Calculated properties

alpha-germanium, Znᵢ, at the measured lattice, charge +1, spin 1/2, about Td symmetry, nucleus: Ge with 4 Ge at 2.44 to 2.45 Å, 5.02 Å from the atom with the most spin, mean of 4 alike / r²SCAN on HSE06 geometries (remark: probably depends on the cell's size) / net spin on the atom (in its Voronoi cell): 0.056 electrons
(010) surface of YF₃, reaction Y* + CO(g) → Y(CO)* at a top Y atom (originally bonded to 8 F), 1.66 nm² cell / ωB97M-V//r²SCAN+rVV10 (remark: not checked against measurements) / reaction energy of the ligand's uptake: -0.42 eV
underdense amorphous InGaZnO₄ of density 5.53 g/cm³, In atom (with a share of the trapped electrons; neighbours O at 2.12, 2.18, 2.25 and 2.41 Å; nearest metal In at 2.84 Å; 1.97 Å from the defect) at an O vacancy with one H 2.5 Å away (charge -1; as H on metal; the missing O was bonded to 4 In; the metals nearest to the vacant site are In at 1.9 Å, In at 2.0 Å, In at 2.5 Å, In at 2.7 Å and Ga at 3.6 Å) / LAK ΔSCF on r²SCAN geometries (remark: not checked against measurements; a learned potential made the glass; metals trap two of the electrons, and in HSE06 such forms are almost never as stable as charge +1; includes a lasting rearrangement of the glass; without the cell's charged background, about 0.2 eV higher per unit of positive charge) / core-level In 3d binding-energy shift (relative to its element's mean in the defect-free film): -0.30 eV
H-decorated O vacancy near the interface of amorphous Al₂O₃ on amorphous SiO₂, 1.2 Å into the amorphous Al2O3 from interface 2 / DFT (r2SCAN) (remark: one site in one model; a metastable level in HSE06; the passivant doesn't stay bonded at the defect; includes a wider rearrangement of the stack; an unsure charge correction; the same calculation in HSE06 missed its lab check) / transition level above valence band of amorphous Al2O3 (+3/+2): 2.20 eV
(2×1) Si(100) with H on every dimer atom, one each, etch step (*Si)Si(OH)3 + H2O(g) + H2O(g) → *SiH + H2O(g) + Si(OH)4(g) (H2O breaking the last Si-Si back bond, with a second H2O as the proton's relay; once the site has reacted with 2 H2O), 1.18 nm² cell / r²SCAN+rVV10 (remark: this method missed its lab check on barriers; a higher saddle may lie on the way; the saddle may be that of another motion) / activation barrier (from the adsorbed state): 1.13 eV / transition-state energy (relative to the separated reactants): 0.11 eV / reverse barrier (from the adsorbed products): 1.98 eV
amorphous In-Ga-Zn-O (In:Ga:Zn = 2:1:3), In atom (bonded to 5 O; to 6 O without the defect; 2.44 Å from the defect) at an O vacancy holding one H (charge +1; as H on metal; the missing O was bonded to 4 In; nearest metals In at 2.1 Å, In at 2.2 Å, In at 2.4 Å, In at 2.7 Å and Zn at 3.0 Å) / LAK on r²SCAN geometries (remark: such values missed their lab check, which had only other elements; a learned potential made the glass) / quadrupole coupling C_Q of ¹¹⁵In: 328 MHz
gaseous P(iPr)3, name: triisopropylphosphine / G0W0@ωB97X-D3(BJ)//ωB97X-D3(BJ) (remark: not checked against measurements) / binding energy of occupied level 13 (counted from the highest, with levels of like energy grouped): 20.6 eV / binding energy of occupied level 14 (counted from the highest, with levels of like energy grouped): 22.2 eV / binding energy of occupied level 15 (counted from the highest, with levels of like energy grouped): 24.6 eV / binding energy of occupied level 16 (counted from the highest, with levels of like energy grouped): 25.3 eV
the reaction Rh(MeCp)(chd)* → Rh(chd)* + (MeCp)* on Rh(100), chd: 1,3-cyclohexadiene / rev-vdW-DF2 (remark: this method missed its lab check; an adsorbed state has a lower form, perhaps behind a barrier; the path may rise further; only an estimate, as no saddle converged) / activation barrier from the adsorbed reactant: 0.20 eV
the gas-phase silylation Ti(CH3CH(CH3)O)4 + Si2H6 → Ti(CH3CH(CH3)O)3(SiH3) + SiH3OCH(CH3)2 / transition-state theory with Eckart tunneling on ωB97M-V//ωB97X-D3(BJ) (remark: not checked against measurements) / log10 of the rate constant in cm³ molecule⁻¹ s⁻¹ (100 °C, high-pressure limit): -30.0 / log10 of the rate constant in cm³ molecule⁻¹ s⁻¹ (200 °C, high-pressure limit): -27.0 / log10 of the rate constant in cm³ molecule⁻¹ s⁻¹ (300 °C, high-pressure limit): -25.1 / log10 of the rate constant in cm³ molecule⁻¹ s⁻¹ (400 °C, high-pressure limit): -23.7
hydroxyl-covered monoclinic ZrO₂(-111) with a bridging OH density of 4.5 × 10¹⁴ cm⁻², N atom (bonded to 3 Si, and to Zr of the surface) of intact adsorbed trisilylamine, coverage 0.75 per nm² / HSE06 ΔSCF on r²SCAN+rVV10 geometries (remark: not checked against measurements) / core-level N 1s binding-energy shift (relative to N bonded to 3 Si in gaseous SiH3(NSi2H6)): -1.76 eV
β-Si3N4(0001) with 6.0 NH2 and 6.0 NH per nm², reaction N-H* + SiMe2Cl2 → N-SiMe2Cl* + HCl (first ligand exchange), 1.50 nm² cell / HSE06-D3(BJ)//r²SCAN+rVV10 with a CCSD(T) cluster correction (remark: r2SCAN+rVV10 missed its lab check on barriers) / activation barrier (from the adsorbed state): 0.70 eV / transition-state energy (relative to the separated reactants): 0.20 eV
Cl on O's site in amorphous In-Ga-Zn oxide (In:Ga:Zn = 1:2:1), at an O site originally bonded to Zn at 1.93 Å, Zn at 1.94 Å, Zn at 2.01 Å, Ga at 2.02 Å / hybrid DFT (HSE06) (remark: a learned potential made the glass; not checked against measurements; one site in one model) / Fermi level, counted upwards from the conduction band minimum, at which the ion takes two electrons and parts into a neutral O vacancy and a distant ion (charge +1): 1.01 eV